Simulation summary

Calculations on orthorhombic Ag₃Au₅Sn in Imm2 with MS-B86bl (remark: doubtful: it includes the strain energy of another functional's geometry) yield an energy of mixing from Ag8Sn and Au8Sn in the I4/mmm structure of -50.56 meV/atom.